Computed values

formula & symmetry & case & functional & remark & result & measured \\
\hline
ordered W0.5Mo0.5Pt & No. 123 & - & HSE06 & - & DOS near E_F (about ±0.2 eV) 0.515 states/eV per atom; Fermi-surface average of v_F 6.363 10⁵ m/s & - \\
VFeCoNi intermetallic & No. 47 & - & PBEsol & doubtful & DOS near E_F (about ±0.2 eV) 0.564 states/eV per atom; Fermi-surface average of v_F 2.984 10⁵ m/s; spin polarization near the Fermi level -53.29 %; largest local magnetic moment (spin contribution) 1.725 Bohr magnetons; MCA energy (positive for easy-axis anisotropy) -0.011 meV/atom; magnetocrystalline anisotropy constant K (K > 0 for an easy axis) -0.167 MJ/m³ & - \\
Ir4HgTl3 intermetallic & No. 123 & - & SCAN & doubtful & DOS near E_F (about ±0.2 eV) 0.488 states/eV per atom & - \\
Co2LiSi & Fm-3m & - & r²SCAN & - & DOS near E_F (about ±0.2 eV) 0.388 states/eV per atom; Fermi-surface average of v_F 5.390 10⁵ m/s; Hill shear modulus 135.8 GPa; aggregate Young's modulus Y (VRH) 329.7 GPa; c11 354.8 GPa; c12 111.0 GPa & - \\
Ru7Co intermetallic & No. 225 & - & r²SCAN & - & DOS near E_F (about ±0.2 eV) 1.019 states/eV per atom & - \\
MgCdSn2O4 & Cmmm & - & vdW-DF-cx & - & DOS near E_F (about ±0.2 eV) 0.184 states/eV per atom & - \\
TiV6Mn2 intermetallic & No. 12 & - & PBEsol & - & DOS near E_F (about ±0.2 eV) 1.019 states/eV per atom; Hill shear modulus 62.70 GPa; aggregate Young's modulus Y (VRH) 171.0 GPa; Poisson's ratio from the Hill-averaged bulk and shear moduli 0.364; polycrystalline P-wave velocity 6.555 km/s; aggregate shear-wave velocity V_S 3.033 km/s & - \\
MgMnSi (magnesium manganese silicide) & No. 129 & - & MS2 & - & DOS near E_F (about ±0.2 eV) 0.524 states/eV per atom; spin polarization near the Fermi level -39.62 %; largest local magnetic moment (spin contribution) 2.287 Bohr magnetons & - \\
Ti6PtAl2 intermetallic & No. 189 & cell parameters taken from Hf6PtAl2 & LAK & - & DOS near E_F (about ±0.2 eV) 1.049 states/eV per atom & - \\
YRu intermetallic & No. 221 & ε_[111] = -1.5%, uniaxial & HSE06 & - & DOS near E_F (about ±0.2 eV) 0.484 states/eV per atom; Fermi-surface average of v_F 9.063 10⁵ m/s; strain-induced change in total energy 1.290 meV/atom; axial stress under uniaxial loading (tensile positive) -1.431 GPa & - \\
LaAgPb2Al & I-4m2 & - & HSE06 & - & DOS near E_F (about ±0.2 eV) 0.284 states/eV per atom & - \\
Mn2Fe3Co3 intermetallic & No. 166 & - & PBEsol & doubtful & DOS near E_F (about ±0.2 eV) 1.530 states/eV per atom; spin polarization near the Fermi level -4.34 %; largest local magnetic moment (spin contribution) 1.701 Bohr magnetons & - \\
VRh3 & P63/mmc & on the lattice of VCu3 & r²SCAN & - & DOS near E_F (about ±0.2 eV) 0.517 states/eV per atom & - \\
MnPt3 intermetallic & No. 194 & - & PBEsol & doubtful & DOS near E_F (about ±0.2 eV) 1.006 states/eV per atom; largest local magnetic moment (spin contribution) 3.753 Bohr magnetons & MnPt3 (Pm-3m): ordered moment = 3.72 μB (for Mn, Mn site, incompletely ordered alloy, polarized neutron diffraction) \\
InFeRh4Al2 intermetallic & No. 123 & - & r²SCAN & not the ground state & DOS near E_F (about ±0.2 eV) 0.476 states/eV per atom; spin polarization near the Fermi level -35.68 %; Hill shear modulus 80.66 GPa; aggregate Young's modulus Y (VRH) 213.6 GPa; c11 325.7 GPa; c12 117.5 GPa & - \\
rock-salt terbium monotelluride & - & (110)-plane biaxial strain: -1% & LDA (VWN) & - & DOS near E_F (about ±0.2 eV) 7.561 states/eV per atom; Fermi-surface average of v_F 0.453 10⁵ m/s; spin polarization near the Fermi level -94.68 %; largest local magnetic moment (spin contribution) 5.603 Bohr magnetons & - \\
PtSi4 (platinum silicide) & No. 68 & at 7.5 GPa & LDA & - & DOS near E_F (about ±0.2 eV) 0.107 states/eV per atom & - \\
β-dimolybdenum nitride & - & sheared by +2.4% between the [110] and [001] axes & r²SCAN & - & DOS near E_F (about ±0.2 eV) 0.664 states/eV per atom; strain-induced change in total energy 1.145 meV/atom; shear component of the stress tensor 1.362 GPa & - \\
Sc2CuGa3 intermetallic & No. 156 & - & LDA & - & DOS near E_F (about ±0.2 eV) 0.238 states/eV per atom & - \\
TaIrCuAl5 intermetallic & No. 156 & - & MS2 & - & DOS near E_F (about ±0.2 eV) 0.426 states/eV per atom & - \\
La6Al2NO & Fm-3m & -3% biaxial strain in the (110) plane, other dimensions held & r²SCAN & doubtful & DOS near E_F (about ±0.2 eV) 0.383 states/eV per atom & - \\
NbIr2Co intermetallic & No. 38 & - & PBEsol & - & DOS near E_F (about ±0.2 eV) 0.594 states/eV per atom; Hill shear modulus 170.6 GPa; aggregate Young's modulus Y (VRH) 433.5 GPa; Poisson's ratio from the Hill-averaged bulk and shear moduli 0.270; polycrystalline P-wave velocity 5.790 km/s; aggregate shear-wave velocity V_S 3.248 km/s & - \\
CaRhFeP2 (calcium rhodium iron phosphide) & No. 119 & - & r2SCAN+SOC & - & DOS near E_F (about ±0.2 eV) 0.385 states/eV per atom & - \\
NbRu2RhAl2 intermetallic & No. 99 & - & HSE06 & - & DOS near E_F (about ±0.2 eV) 0.266 states/eV per atom & - \\